Nb2O5 (space group P21/m), -1.2% uniaxial strain along [100]
functional: optB88-vdW
remark: doubtful
electron effective mass: 1.03 m_e
lab value: unstrained Nb2O5 (phase not stated): electron mass = 3 m_e (density-of-states)

LiInO2 (space group P-6m2)
functional: GGA-PBEsol
electron effective mass: 0.17 m_e

N₃Sc₂Y (space group P2/m)
functional: SCAN
remark: doubtful
electron effective mass: 0.23 m_e

O3-NaCoO2 (space group R-3m)
functional: GGA-PBEsol
electron effective mass: 1.06 m_e